Simulation summary

When a Cl atom (in Cl3Hf; bonded to Hf; one of 3 alike) of reacted HfCl4 (split into Cl3HHfO (with OH from the slab, on O) and Cl (on Ge)) on Ge(100)(2×1) with 0.5 ML OH and 0.5 ML H paired on each dimer, with OH confined to one side of the row (coverage 0.78 per nm²) is calculated with HSE06 ΔSCF on r2SCAN+rVV10 geometries (remark: its lab check passed, but had no case like this; other products may be lower), the core-level Cl 2p3/2 binding energy (from the vacuum level of the adsorbate-free surface, calibrated to one measured line) is 203.69 eV.
We ran r2SCAN meta-GGA on a Ga atom (bonded to 4 O at 1.82 to 1.90 Å) (the higher in coupling of 2 such) in amorphous In-Ga-Zn oxide (In:Ga:Zn = 1:2:1) (defect-free, quenched sample 6) (remark: such values missed their lab check; a learned potential made the glass) and found that its quadrupole coupling C_Q of ⁷¹Ga is 16.3 MHz and its field-gradient asymmetry η is 0.89.
When the reaction O-H* + O-Sn(NMe2)3* → (O)2Sn(NMe2)2* + HNMe2 (later ligand exchange; following O-H* + Sn(NMe2)4 → O-Sn(NMe2)3* + HNMe2; the grafted Sn is bonded to two O of the surface) on hydroxylated monoclinic HfO2(-111), with 2.3 terminal OH and 2.3 bridging OH per nm² (1.31 nm² cell) is calculated with HSE06-D3(BJ)//r2SCAN+rVV10 (remark: r2SCAN+rVV10 missed its lab check on barriers), the activation barrier is 1.27 eV and the reverse barrier (from the adsorbed products) is 0.47 eV.
We ran HSE06 hybrid DFT on the O_P–v_Ga pair in zinc-blende GaP (charge 0, spin 1, about C3v symmetry, nucleus: O with 3 Ga at 1.99 Å, part of the defect, 4.25 Å from the atom with the most spin) and found that its isotropic ¹⁷O hyperfine coupling a is 0.85 MHz, its axial ¹⁷O hyperfine coupling b (A∥ = a + 2b) is 0.01 MHz, its quadrupole coupling eQVzz/h of ¹⁷O is 7.42 MHz, its field-gradient asymmetry η is 0.00, its net spin on the atom (in its Voronoi cell) is 0.002 electrons and its net p spin on the atom (in its PAW sphere) is 0.001 electrons.
When a metal with a share of the trapped electrons at an O vacancy (charge 0) in amorphous In-Ga-Zn oxide (In:Ga:Zn = 2:1:2) is calculated with r2SCAN ΔSCF (remark: not checked against measurements; a learned potential made the glass; some sites may ionize in a larger cell; some sites include a lasting rearrangement of the glass), the core-level Ga 2p binding-energy shift (relative to its element's mean in the defect-free film, mean over 16 sites where that is Ga) is -0.31 eV, the core-level Ga 2p binding-energy shift (relative to its element's mean in the defect-free film, lowest of 16 sites where that is Ga) is -0.92 eV, the core-level Ga 2p binding-energy shift (relative to its element's mean in the defect-free film, highest of 16 sites where that is Ga) is 0.14 eV, the scatter (1σ) of the core-level Ga 2p binding-energy shift (over 16 sites where that is Ga) is 0.28 eV and the core-level Ga 2p binding-energy shift (relative to its element's mean in the defect-free film, mean over the 13 sites where it's bonded to 3 O) is -0.34 eV.
We ran rev-vdW-DF2 on the copper–ligand dissociation step Cu(CH3NC(CH2)NCH3)* → Cu* + CH3NC(CH2)NCH3* on the Al/Cu-terminated θ-CuAl2(101) slab (remark: this method missed its lab check; the saddle has no imaginary mode on a rigid slab) and found that its activation barrier from the adsorbed reactant is 0.47 eV.
We ran LAK on r2SCAN geometries on an In atom (bonded to 5 O; 3.48 Å from the defect) at interstitial H (charge -1; as a hydroxyl; nearest metals Zn at 2.3 Å, In at 2.5 Å, Zn at 2.5 Å, Zn at 2.7 Å and In at 3.0 Å) in amorphous ternary oxide containing indium and zinc in a mole ratio of 1 to 1 (remark: such values missed their lab check, which had only other elements; a learned potential made the glass; it may ionize in a larger cell; metals trap two of the electrons, and in HSE06 such forms are almost never as stable as charge +1; includes a lasting rearrangement of the glass) and found that its quadrupole coupling C_Q of ¹¹⁵In is -288 MHz.
We ran GGA-PBEsol on S-substituted polar orthorhombic Hf0.5Zr0.5O2 (Pca2_1) with S on 1.56% of the anion sites (stress-free, one quasi-random Hf16Zr16O63S cell, lowest unconstrained path found for polarization reversal in 32 formula units) (remark: not checked against measurements) and found that its switching barrier is 41.8 meV per formula unit.
We ran r2SCAN ΔSCF on r2SCAN+rVV10 geometries on a C atom (in C6H13O3V; bonded to H, O and 2 C) of the adsorbed product of the step O-VO(OiPr)2* + H → O-VO(OiPr)(OCMe2)* + H2 (earlier: VO(OiPr)3 binds at O-H and loses OiPr as iPrOH) on (101) face of alpha-cristobalite SiO2 carrying 4.9 hydroxyls per square nanometre as single silanols (coverage 0.61 per nm²) (remark: not checked against measurements; the product may have lower forms) and found that its core-level C 1s binding-energy shift (relative to C bonded to H, O and 2 C in gaseous VO(OiPr)3) is -0.45 eV, its initial-state part of the C 1s shift (relative to C bonded to H, O and 2 C in gaseous VO(OiPr)3) is 0.08 eV and its final-state (screening) part of the C 1s shift (relative to C bonded to H, O and 2 C in gaseous VO(OiPr)3) is -0.53 eV.
When an O atom (of a hydroxyl; neighbours In at 2.19 Å (which has 6 O), In at 2.20 Å (6 O), In at 2.32 Å (5 O); H at 1.005 Å; 1.01 Å from the defect) at interstitial H (charge +1; as a hydroxyl; nearest metals Ga at 2.6 Å, Zn at 2.6 Å, In at 2.7 Å, In at 2.7 Å and In at 2.7 Å) in non-crystalline In–Ga–Zn oxide with [In]:[Ga]:[Zn] = 2:3:1 (1 eV broadening, energy scale calibrated to ZnO's measured peak) is calculated with LAK with a full core hole on r2SCAN geometries (remark: such values missed their lab check; a learned potential made the glass; the structure isn't a minimum in HSE06; includes a lasting rearrangement of the glass), the onset of the O K-edge absorption (where the cross-section reaches 0.25 Mb) is 533.28 eV, the centroid of the O K-edge absorption (over 528 to 548 eV) is 539.48 eV, the peak energy of the O K-edge absorption (1st of 3 peaks) is 534.4 eV, the peak energy of the O K-edge absorption (2nd of 3 peaks) is 539.3 eV and the peak energy of the O K-edge absorption (3rd of 3 peaks) is 545.2 eV.
When a cluster of 5 rhenium atoms on a bare (10-10)-oriented wurtzite ZnO substrate (lowest form found, unreacted with the surface) is calculated with GGA-PBEsol (remark: the same calculation in r2SCAN+rVV10 missed its lab check; rests on an intact structure that is metastable against reacting with the surface), the binding energy per atom against isolated adatoms (positive if bound) is 3.82 eV, the energy to detach one atom as an isolated adatom is 4.77 eV, the energy per atom relative to the bulk metal is 2.91 eV and the binding energy per atom against free atoms (positive if bound) is 5.88 eV.
We ran RPBE ΔSCF on r2SCAN+rVV10 geometries on a C atom (bonded to H, 2 C and Ru; one of 5 alike) of intact adsorbed (benzene)(1,3-cyclohexadiene)ruthenium on adsorbate-free Ru(0001) (coverage 0.99 per nm²) (remark: not checked against measurements; partly dissociated, with a bond stretched by over 18%) and found that its core-level C 1s binding-energy shift (relative to C bonded to H, 2 C and Ru in gaseous Ru(C6H6)(chd), a weighted mean over 10 such atoms, after adding the adsorbate-free surface's work function) is -0.95 eV.
When the removal of one surface atom as SiF4(g) on 4H-SiC(0001) terminated by one H per top-layer Si atom, after adsorption of 6.1 HF nm⁻² (0.98 nm² cell) is calculated with r2SCAN+rVV10 (remark: not checked against measurements; a rebuilt layer, which a real surface needn't reach; an upper bound; on the hexagonally stacked one of this polytype's two terraces), the removal energy (at the easiest site found, with any ligands taken from the surface) is 2.82 eV.
We ran RPBE//rev-vdW-DF2 on (CH3)3CNH2/Mo(110) with 2.3 EtCp nm⁻² preadsorbed (1.75 nm² cell) (remark: the same calculation in rev-vdW-DF2 missed its lab check on clean surfaces; the clean surface's cell may differ in width) and found that its change in adsorption energy from the clean surface (positive if weaker) is 0.92 eV.
When cyclic surface species [CH(Si)CHCHCHCH] on the Si termination of Mo5Si3(110) is calculated with rev-vdW-DF2 (remark: some starts fell apart, so it may be short-lived), the net Bader charge on the adsorbate is -1.11 e, the work function change on adsorption (one adsorbate per 1.01 nm²) is -0.70 eV and the highest harmonic wavenumber of the adsorbate is 3105 cm-1.
When wurtzite AlN containing 25 at.% iron relative to total cations (stress-free, one quasi-random Al36Fe12N48 cell) is calculated with DFT-LDA (remark: the same calculation in HSE06 missed its lab check; an electronic state is unsure), the theoretical band gap (counting any defect levels) is 0.24 eV.
We ran r2SCAN meta-GGA on an O atom (bonded to 1 Ga and 2 Zn; 3.53 Å from the defect) at an O vacancy holding one H (charge +1; as H on metal; the missing O was bonded to 2 Ga and 1 Zn; nearest metals Ga at 1.9 Å, Ga at 2.0 Å, Zn at 2.6 Å, Zn at 3.0 Å and Zn at 3.4 Å) in amorphous ternary oxide containing gallium and zinc in a mole ratio of 1 to 5 (remark: not checked against measurements; a learned potential made the glass; without the cell's charged background, about 0.2 eV higher per unit of positive charge; with the core hole its sign may differ) and found that its initial-state O 1s binding-energy shift (relative to its element's mean in the defect-free film) is 0.26 eV and its initial-state O 1s binding-energy shift (relative to the same atom without the defect) is 0.42 eV.
When Mn on Ti's site in rutile TiO2 (P42/mnm) (charge -2, spin 5/2, about D2h symmetry, nucleus: O with 2 Ti at 1.86 to 1.87 Å and 1 Mn at 2.07 Å, 2.07 Å from the atom with the most spin, mean of 2 alike) is calculated with HSE06 hybrid DFT, the principal ¹⁷O hyperfine value (smallest in size) is -6.80 MHz, the principal ¹⁷O hyperfine value (middle in size) is -7.08 MHz, the principal ¹⁷O hyperfine value (largest in size) is -7.95 MHz and the core-polarization part of the isotropic ¹⁷O hyperfine coupling is -0.39 MHz.
We ran DD-RSH-CAM on interstitial Ru in cubic La2O3 (Ia-3) (remark: a lower state may be missing; a further charge may be stable; this method missed its lab check) and found that its highest stable charge is 5 e and its lowest stable charge is 0.00 e.
We ran optB88-vdW//rev-vdW-DF2 on SiH2I2(ads) → SiHI2(ads) + H(ads) on Si-terminated CoSi2(111), PF3-precovered at 1.8 nm⁻² (1.12 nm² cell) (remark: the same calculation in rev-vdW-DF2 missed its lab check on clean surfaces' barriers; any barrier to entering the layer is left out) and found that its energy of the transition state relative to the gas-phase reactant is -0.19 eV.
When monoclinic Hf0.5Zr0.5O2, space group P21/c, with Y on 3.12% and P on 3.12% of cation sites (stress-free, one quasi-random Hf15Zr15YPO64 cell) is calculated with r2SCAN+rVV10 (remark: not checked against measurements), the shortest edge of the pseudocubic cell is 5.139 Å, the middle edge of the pseudocubic cell is 5.180 Å and the longest edge of the pseudocubic cell is 5.313 Å.
When the Si_Hf–Y_Hf pair in zircon-type HfSiO4 (charge 0, spin 1/2, about Cs symmetry, nucleus: O with 1 Si at 1.61 Å and 2 Hf at 2.12 to 2.27 Å, 2.7 Å from the atom with the most spin, mean of 2 alike) is calculated with PBEsol on HSE06 geometries (remark: a lower, rearranged state exists; the sign means little, as η is near 1), the quadrupole coupling eQVzz/h of ¹⁷O is 2.15 MHz.
When the point defect P_i in tetragonal NbAl3 (I4/mmm) (under 1 bar of P2, if no compound forms) is calculated with r2SCAN meta-GGA (remark: not checked against measurements), the log10 of the solubility in P atoms per host atom (100 °C) is -48.1, the log10 of the solubility in P atoms per host atom (400 °C) is -28.7 and the log10 of the solubility in P atoms per host atom (800 °C) is -19.6.
When a single Ti adatom on bare C54-TiSi2(001) (including any reaction with the surface) is calculated with GGA-PBEsol (remark: the same calculation in r2SCAN+rVV10 missed its lab check; may include a change of the surface itself; it reacts with the surface, and a lower structure may well be missing; the thin slab distorts; the surface is metastable, as it has a lower form), the binding energy against the free atom (positive if bound) is 7.39 eV.
When the intermediate in the aqueous cleavage of the Si-O bond of Si(OH)3-OPO(OH)2 (a cluster model of phosphosilicate glass) by water (helped by NH3) (3 further explicit waters, etchant at 1 mol/L, associative path; at this point: adduct) is calculated with ωB97M-V/SMD//B3LYP-D4, the Si-O Wiberg bond order (bond to the leaving group) is 0.46, the intrinsic atomic orbital charge on the central Si is 1.88 e and the intrinsic atomic orbital charge on the leaving O is -0.99 e.
When the aqueous cleavage of the Si-N bond of Si(OH)F2-NHSiH3 (a cluster model of silicon nitride) by H2PO4⁻ (3 further explicit waters, etchant at 1 mol/L, associative path) is calculated with PBE0-D3(BJ)/SMD//B3LYP-D4 (remark: this method missed its lab check; ωB97M-V's Si-N barriers are far below those from measured etch rates), the Gibbs energy barrier at 25 °C (largest rise from the reactants or any minimum reached first) is 20.1 kJ/mol and the log10 of the Eyring rate per bond in s⁻¹ (25 °C, 1 mol/L of etchant) is 9.3.
When a C atom (in a molecule with no bond to the surface; bonded to 3 H and C; one of 3 alike) of intact adsorbed (2,4-dimethylpentadienyl)(ethylcyclopentadienyl)ruthenium on hydroxylated α-Al2O3(0001), with 15.3 bridging OH per nm² (coverage 0.73 per nm²) is calculated with r2SCAN ΔSCF on r2SCAN+rVV10 geometries (remark: not checked against measurements), the core-level C 1s binding-energy shift (relative to C bonded to 3 H and C in gaseous Ru(EtCp)(dmpd), C-C 1.50 Å) is -0.66 eV, the initial-state part of the C 1s shift (relative to C bonded to 3 H and C in gaseous Ru(EtCp)(dmpd), C-C 1.50 Å) is -0.07 eV and the final-state (screening) part of the C 1s shift (relative to C bonded to 3 H and C in gaseous Ru(EtCp)(dmpd), C-C 1.50 Å) is -0.59 eV.
We ran r2SCAN+rVV10 on the reaction S-S + HCl → S-Cl + H-S of one molecule with one S-S bond in non-crystalline GeS2 (at one 2.06 Å bond picked for a low transition state, with the attacked S bonded to 1 S and 1 Ge, and the leaving S to 2 S at an angle of 107° to the bond, in the product) (remark: a learned potential made the glass) and found that its Bader charge of the attacked S is -0.09 e, its Bader charge of the leaving S is 0.04 e, its Bader charge of the molecule's Cl is -0.30 e and its Bader charge of the transferred H is 0.01 e.
We ran RPBE on rescaled r2SCAN geometries on tetragonal Ta4N3 (I4/mmm) and found that its formation energy is -0.75 eV/atom.
We ran rev-vdW-DF2//r2SCAN+rVV10 on the reaction N-H* + Al(NMe2)3 → N-Al(NMe2)2* + HNMe2 (first ligand exchange) on β-Si3N4(0001) slab with 6.0 NH2 and 6.0 NH surface sites per nm² (1.50 nm² cell) (remark: r2SCAN+rVV10 missed its lab check on barriers; the path ends above the lowest product, and the step's own rise may be far lower) and found that its overall barrier (largest rise from any state to a later one, desorption included) is 1.44 eV.
When La on Zr's site next to W on Hf's site in HfZrO4 (Pc) (polar orthorhombic phase, Hf and Zr in alternate (001) planes, charge -1, spin 1, about C1 symmetry, nucleus: La with 8 O at 2.24 to 2.90 Å, part of the defect, 3.76 Å from the atom with the most spin) is calculated with HSE06 hybrid DFT (remark: hardly checked against measurements for such a metal; the isotropic part lacks core polarization), the isotropic ¹³⁹La hyperfine coupling a is -0.51 MHz and the axial ¹³⁹La hyperfine coupling b (A∥ = a + 2b) is -0.59 MHz.
We ran RPBE//r2SCAN+rVV10 on the ligand transfer F* + AlH(CH3)2 → H* + AlF(CH3)2, which hands H to a top Zr atom (originally bonded to 5 F and 3 O) on fluorinated m-ZrO2(-111) with 18.0 F/nm² (1.33 nm² cell) (remark: r2SCAN+rVV10 missed its lab check on barriers; a higher saddle may lie on the way; a lower path may exist; the saddle may be that of another motion; the starting site has a lower form; the surface is metastable, as it has a lower form) and found that its activation barrier (from the adsorbed state) is 0.45 eV, its transition-state energy (relative to the separated reactants) is -0.12 eV and its reverse barrier (from the adsorbed products) is 0.18 eV.